Computed values

According to PBEsol ΔSCF on r²SCAN+rVV10 geometries, a C atom (in C2H5OSb; bonded to 2 H, O and C) of the adsorbed product of the step O-Sb(OEt)2* + H → O-Sb(OEt)* + EtOH (earlier: Sb(OEt)3 binds at O-H and loses OEt as EtOH) on α-cristobalite SiO2(101) with 4.9 single silanols per nm² (coverage 0.61 per nm²) (remark: not checked against measurements; the product may have lower forms; less sure, as electrons probably drifted into a level that the hole pulls down) has a core-level C 1s binding-energy shift (relative to C bonded to 2 H, O and C in gaseous Sb(OEt)3) of -0.19 eV.
At the HSE06 ΔSCF on r²SCAN+rVV10 geometries level, a C atom (in C5HF6O2; bonded to 3 F and C; one of 2 alike) of reacted hexafluoroacetylacetone (enol) (split into C5HF6O2 (on Hf) and H (on O)) on hydroxylated m-HfO₂(-111) with 2.3 terminal OH, 2.3 bridging OH and 2.3 H₂O per nm² (coverage 0.76 per nm²) (remark: not checked against measurements; other products may be lower) shows a core-level C 1s binding-energy shift (relative to C bonded to 3 F and C in gaseous Hhfac, a mean over 2 such atoms) of -1.53 eV.